Simulation summary

r²SCAN+rVV10 predicts that the reaction [C7H6O]* + Ru(tmm)(CO)3 → [C7H6O]Ru(tmm)(CO)2* + CO (Ru(tmm)(CO)3 = tricarbonyl(trimethylenemethane)ruthenium) at a full inhibitor layer of benzaldehyde (bound by benzaldehyde → benzaldehyde*; 2.2 per nm²) on pristine TiN(100) (1.78 nm² surface unit cell) (remark: an unconfirmed saddle; other bonds change too) has a reacting Ru-O distance at the transition state of 2.64 Å and a reacting Ru-C distance at the transition state of 2.60 Å.